Computed values

rev-vdW-DF2 gives solid W(iPr-amd)(C5Me5)(NtBu) (molecular crystal, space group Pnma, 4 formula units per primitive cell) a density of 1.531 g/cm³, a shortest lattice constant of 9.176 Å, a middle lattice constant of 14.620 Å and a longest lattice constant of 17.186 Å.